Simulation summary

According to rev-vdW-DF2, an ordered monolayer of the carboxylic acid C9H18O2 (R-COOH → RCOO* + ½ H2, R = octyl) on adsorbate-free TiC(100) (areal density 5.36 nm⁻², 1-molecule supercell) (remark: this kind of calculation missed its lab check; such changes were mostly too negative) has an overlayer-induced change in work function ΔW of -0.38 eV. At the r2SCAN+rVV10 on rev-vdW-DF2 geometries level, an ordered monolayer of the alcohol C8H18O (R-OH → RO* + ½ H2, R = octyl) on bare Ni(111) (3.85 molecules per nm², 1 per cell) (remark: this kind of calculation missed its lab check; such changes were mostly too negative) shows an overlayer-induced change in work function ΔW of -1.67 eV. At the optB88-vdW on rev-vdW-DF2 geometries level, an ordered monolayer of the phosphonic acid C11H25O4P (R-PO(OH)2 → RPO3H* + H*, R = 11-hydroxyundecyl, H* on a surface anion) on bare rutile TiO2(110) (5.23 molecules per nm², 2 per cell) (remark: this kind of calculation missed its lab check; sensitive to the slab's thickness; such changes were mostly too negative; not every molecule is bonded to the surface; protons moved, so the layer isn't quite the equation's product) shows a coating-induced vacuum level shift without band bending of -0.23 eV. At the r2SCAN+rVV10 on rev-vdW-DF2 geometries level, an ordered monolayer of the phosphonic acid C12H27O3P (R-PO(OH)2 → RPO3H* + ½ H2, R = dodecyl) on adsorbate-free Re(0001) surface (areal density 3.81 nm⁻², 1-molecule supercell) (remark: this kind of calculation missed its lab check; such changes were mostly too negative) shows an overlayer-induced change in work function ΔW of -2.43 eV.